Simulation summary

Calculations on B on Si's site next to Hf on Si's site in beta-Si3N4 (P63/m) (charge 0, C1 but nearly Cs symmetry) with HSE06 at r2SCAN's lattice yield a mean B–N distance (defect B to 3 N neighbours) of 1.571 Å.